Computed values

According to HSE06 ΔSCF on r2SCAN+rVV10 geometries, a surface Ge atom (bonded to 3 Ge, and to C of the adsorbate; 0.4 Å below the adsorbate-free surface's top heavy atom) beside intact adsorbed hexafluorobutadiene on Ge(100)-p(2×2) (clean, buckled dimers) (θ = 0.78 nm⁻²) (remark: its lab check passed, but had no case like this; a 3p hole stands in for the 3d one) has a core-level Ge 3d5/2 binding energy (from the vacuum level of the adsorbate-free surface, calibrated to one measured line) of 33.56 eV and a core-level Ge 3d5/2 binding-energy shift (relative to the substrate's own line) of -0.26 eV.